Task: estimate the HSE06 result for AlC2SnTi6 (Fm-3m).
Answer: formation energy -0.68 eV per atom

Q: What does SG4 give for Ga2Pt3ZnZr3 (Amm2) (remark: doubtful: it includes the strain energy of another functional's geometry)?
A: The formation energy is -0.95 eV per atom.

Q: What does BLYP give for MgPt4Pd4 (I4/mmm) (remark: doubtful: it includes the strain energy of another functional's geometry)?
A: The formation energy is -0.20 eV per atom.

Q: What does r2SCAN give for Mo2NbS2Se4 (Cm) (remark: doubtful: it includes the strain energy of another functional's geometry)?
A: The formation energy is -0.90 eV per atom.

Q: What does SevenNet-0 (machine-learned potential) give for ordered Ti2In0.5Ga0.5 (C2/m) (remark: doubtful: it relaxed to a cell whose proportions differ from the given one's by over 8%)?
A: The formation energy is -0.28 eV per atom.

Q: What does HSE06 give for GeMnNi4Si5 (Cm) (remark: doubtful: it includes the strain energy of another functional's geometry)?
A: The formation energy is -0.24 eV per atom.

Task: estimate the r2SCAN-L result for C3Nb5Se6Ta (Cm) (remark: doubtful: it includes the strain energy of another functional's geometry).
Answer: formation energy -0.88 eV per atom

Q: What does r2SCAN give for GePd3Si2TiZr2 (Imm2)?
A: The formation energy is -0.79 eV per atom.

Q: What does HSE06 give for RhCo (P-3m1) (remark: doubtful: it includes the strain energy of another functional's geometry)?
A: The formation energy is -0.08 eV per atom.

Q: What does PBEsol give for Co9Ta2W (P-3m1)?
A: The formation energy is -0.22 eV per atom.

Q: What does r2SCAN give for Ba2BiSbO6 (C2/m)?
A: The formation energy is -2.29 eV per atom.

Task: estimate the PET-OMat-S (machine-learned potential) result for MoNi2 (P6/mmm).
Answer: formation energy -0.06 eV per atom

Task: estimate the SevenNet-0+D3(BJ) (machine-learned potential) result for BrHIY (P-3m1).
Answer: formation energy -1.64 eV per atom

Task: estimate the r2SCAN+SOC result for Sr2IrGe (Amm2) (remark: doubtful: it includes the strain energy of another functional's geometry).
Answer: formation energy -0.53 eV per atom

Q: What does HSE06 give for Cd2Li3Rb3S6Zn (F222)?
A: The formation energy is -1.18 eV per atom.

Task: estimate the HSE06 result for Ag2Mg4Sr (P42/mnm) (remark: doubtful: it includes the strain energy of another functional's geometry).
Answer: formation energy -0.21 eV per atom

Task: estimate the PBEsol result for Al2Pd2Zn3 (C2/m).
Answer: formation energy -0.49 eV per atom

Task: estimate the SCAN result for Sc2Se3 (R-3c) (remark: doubtful: it includes the strain energy of another functional's geometry).
Answer: formation energy -1.90 eV per atom

Q: What does PET-MAD-S 1.6 (machine-learned potential) give for LaY2PS2 (P1)?
A: The formation energy is -2.20 eV per atom.

Task: estimate the PBEsol result for KSrBrI2 (Cmcm).
Answer: formation energy -1.91 eV per atom

Q: What does PBEsol give for AgGaSc (P63/mmc)?
A: The formation energy is -0.48 eV per atom.

Q: What does PBEsol give for Ti10PdPt (C2/m)?
A: The formation energy is -0.28 eV per atom.

Q: What does r2SCAN give for Cs8S2TeSe (C2/m)?
A: The formation energy is -1.24 eV per atom.

Task: estimate the r2SCAN result for RhNi3 (Pm-3m) (remark: doubtful: it includes the strain energy of another functional's geometry).
Answer: formation energy 0.02 eV per atom